{"formula": "CsInI₂", "sg": "R3̄m", "xc": "DFT-PBEsol", "remark": "without LO-TO splitting", "top zone-centre optical mode [1/cm]": 73}
{"formula": "NdIr2", "sg": "Fd-3m", "xc": "DFT-HSE06", "density of states N(E) averaged over approximately E_F ± 0.4 eV [states/eV per atom]": 1.075, "spin polarization near the Fermi level [%]": 68.34, "maximum local spin moment [Bohr magnetons]": 3.446}
{"formula": "InGaAlSb₃", "sg": "P3m1", "xc": "DFT-r2SCAN", "volume [Å3/atom]": 31}
{"formula": "AsTe₂", "sg": "C2/m", "xc": "DFT (LDA)", "volume [Å3/atom]": 28}
{"formula": "Na₂SrBiF", "sg": "P4/mmm", "xc": "DFT-PBEsol", "elastic modulus C33 [GPa]": 71.07, "elastic modulus C44 [GPa]": 22.26, "Poisson's ratio (Hill)": 0.201, "polycrystalline longitudinal sound velocity [km s⁻¹]": 3.674, "aggregate shear-wave velocity V_S [km s⁻¹]": 2.248, "Debye temperature from elastic constants [K]": 256.7}
{"formula": "CaCdAsH", "sg": "P6₃mc", "case": "uniaxial strain ∥ [112̄0]: +1%", "xc": "DFT-PBEsol", "remark": "without LO-TO splitting", "top zone-centre optical mode [1/cm]": 1330}
{"formula": "YCuSnSe₂S", "sg": "Cc", "case": "under biaxial strain of +1.2% in the (100) plane", "xc": "DFT-r2SCAN", "ε(0)": 21}
{"formula": "Al₄P₃As", "sg": "R3m", "case": "under biaxial strain of -1.5% in the (0001) plane", "xc": "DFT-r2SCAN", "unit-cell parameter a [Å]": 3.846, "lattice parameter c [Å]": 38.56, "crystallographic density D_x [g/cc]": 2.781, "average nearest-neighbor distance [Å]": 2.365, "minimum first-shell coordination distance d_min of P [Å]": 2.360, "maximum distance from P to its first-shell neighbors [Å]": 2.369}